Calculated properties

- fluorinated hexagonal (wurtzite) ZnO(10-10) with a surface F density of 11.9 nm⁻², surface Zn atom (bonded to O and 2 F, and to N of the adsorbate; 0.2 Å below the adsorbate-free surface's top heavy atom) beside intact adsorbed SiMe2(NMe2)2, θ = 0.75 nm⁻²: r2SCAN ΔSCF on r2SCAN+rVV10 geometries (remark: its lab check passed, but had no case like this; the surface is metastable, as it has a lower form; its calibration, in a metal, may not carry over; a bond of the surface opens) core-level Zn 2p3/2 binding energy (from the vacuum level of the adsorbate-free surface, calibrated to one measured line) 1027.85 eV
- clean (0001) surface of cobalt, Zn atom (in C2H5Zn; bonded to C, and to 3 Co of the surface) of the adsorbed product of the step ZnEt2 → ZnEt* + Et*, θ = 1.19 nm⁻²: r2SCAN ΔSCF on r2SCAN+rVV10 geometries (remark: its lab check passed, but had no case like this; its calibration, in a metal, may not carry over; the product may have lower forms) core-level Zn 2p3/2 binding energy (from the Fermi level, calibrated to one measured line) 1021.19 eV
- amorphous InGaZnO4 with 6.9 OH per nm², surface Zn atom (bonded to 4 O; 2.6 Å below the adsorbate-free surface's top heavy atom) beside the adsorbed product of the step O-H* + O-AlCl2* → (O)2AlCl* + HCl (earlier: AlCl3 monomer binds at O-H and loses Cl as HCl), coverage 0.86 per nm²: r2SCAN ΔSCF on r2SCAN+rVV10 geometries (remark: its lab check passed, but had no case like this; one small patch, and a learned potential made the glass; the surface is metastable, as it has a lower form; its calibration, in a metal, may not carry over; the product may have lower forms) core-level Zn 2p3/2 binding energy (from the vacuum level of the adsorbate-free surface, calibrated to one measured line) 1025.83 eV